Simulation summary

- Ti₆Mn₅Al (101) surface (space group No. 71): r2SCAN specific surface energy 1.89 J m⁻²
- Nb₂Cu₃Ga (101̄3) surface (space group No. 194): r2SCAN specific surface energy 2.08 J m⁻²
- Mn4N3 (space group P4/mmm), (001) surface: r2SCAN specific surface energy 0.97 J m⁻²
- Ir₃Si₂ (012) surface (space group No. 62): r2SCAN (remark: perhaps lowered by a distortion) specific surface energy 1.76 J m⁻²
- BaPd3Cu2 (space group P6/mmm), (30-31) surface: r2SCAN+rVV10 specific surface energy 1.52 J m⁻²
- HgZn₂Se₃ (010) surface (space group No. 44): r2SCAN specific surface energy 0.31 J m⁻²
- La3Ni4Ga4 (space group I-43m), (411) surface: r2SCAN specific surface energy 1.30 J m⁻²
- Ni₃Sn (001) surface (space group No. 59), non-spin-polarized: r2SCAN specific surface energy 1.44 J m⁻²
- Zr₈N₇ (001) surface (space group No. 123): r2SCAN specific surface energy 1.57 J m⁻²
- SrInSnH (101̄2) surface (space group No. 156): r2SCAN+rVV10 (remark: may be polar) specific surface energy 0.80 J m⁻²
- YNiCu (130) surface (space group No. 63), non-spin-polarized: r2SCAN specific surface energy 1.27 J m⁻²
- In₃GaP₄ (110) surface (space group No. 215): r2SCAN specific surface energy 0.74 J m⁻²